Calculated properties

## RuAu in P-3m1
DFT-r2SCAN results
volume: 15.7 Å³/atom

## Sn3Si6C in Imm2, at 1 GPa
vdW-DF2 results
volume: 23.9 Å³/atom

## TiCo4Al3 in I4/mmm
PET-OMat-S (machine-learned potential) results
volume: 12.0 Å³/atom

## In2Ga3As3Bi2 in R3m, rhombohedral
DFT-HSE06 results
volume: 28.7 Å³/atom

## LuIn4GaN6 in C2/m, monoclinic
DFT-HSE06 results
density: 8.947 g/cm³
mean distance to the nearest neighbour: 2.254 Å
lattice constant a: 16.86 Å
lattice constant b: 3.255 Å
lattice constant c: 5.645 Å
β of the conventional cell: 109.3 °

## Rb2I2BrCl in Cm, +1.12% shear strain between [001] and [010]
DFT-r2SCAN results
mean distance to the nearest neighbour: 3.082 Å
shortest distance from Rb to its first shell of neighbours: 3.340 Å
longest distance from Rb to its first shell of neighbours: 3.878 Å

## zinc-blende AlAs in F-43m, +1.5% uniaxial strain along [110]
DFT-r2SCAN results
lowest optical phonon at the zone centre (negative if imaginary): 352.2 cm⁻¹
mean electronic relative permittivity: 8.251
long-wavelength refractive index (mean over directions): 2.872
lab value: unstrained AlAs (F-43m): refractive index 3.18 (at the band-gap energy); unstrained AlAs (sphalerite, F-43m): electronic permittivity 8.16 (extrapolated to high frequency)

## In5AsSb4 in I-4m2, tetragonal
DFT-r2SCAN results
shear modulus (Hill average): 23.05 GPa
Young's modulus (Hill average): 59.16 GPa
elastic constant C11: 80.88 GPa
elastic constant C12: 20.87 GPa
elastic constant C13: 35.18 GPa
elastic constant C33: 65.15 GPa

## CsKCa2Sb2 in P4mm
DFT-PBEsol results
elastic constant C13: 13.42 GPa
elastic constant C33: 29.02 GPa
elastic constant C44: 4.64 GPa
Poisson's ratio (Hill average): 0.304
longitudinal speed of sound in a polycrystal: 2.971 km/s
transverse speed of sound in a polycrystal: 1.576 km/s

## BaRhO2 in Cmcm, orthorhombic
DFT-PBEsol results
remark: without LO-TO splitting
top optical phonon: 586 cm-1

## NaK2P in Fm-3m, cubic
DFT-r2SCAN results
density: 1.863 g/cm³
mean distance to the nearest neighbour: 3.370 Å
lattice constant a: 7.782 Å
mean distance from the Na site to its 8 nearest neighbours: 3.370 Å

## NbCu in Cmcm, orthorhombic, lattice parameters set to NbIr values
DFT-PBEsol results
mean distance to the nearest neighbour: 2.665 Å
mean distance from the Cu site to its 11 nearest neighbours: 2.760 Å

## HgZn3Te2S2 in Cm, monoclinic
WC results
mean electron mass: 0.09 m_e

## BaMg2As2O8 in R-3, rhombohedral
PET-OMat-S+D3(BJ) (machine-learned potential) results
bulk modulus: 68 GPa

## K2TeS2 in Cmc21, orthorhombic
DFT-PBEsol results
transverse speed of sound in a polycrystal: 1.972 km/s
elastic Debye temperature: 215.2 K

## Nb5Si in Cmmm, orthorhombic
RPA@r²SCAN results
energy of formation: -0.20 eV/atom